formula, case, method, remark, adsorbate O–H bond length [Å]
CH3CHOH adsorbed on Mo(110) precovered with 4.5 N(CH3)2 per nm², 1.12 nm² cell, rev-vdW-DF2, "the layer rearranges into a higher form than its reference, and a lower one may exist", 0.98
CH₂CH₂OH(ads) on Ru(0001) precovered with cyclopentadienyl (Cp) groups at 1.9 per nm², lateral cell area: 1.59 nm², rev-vdW-DF2, -, 0.98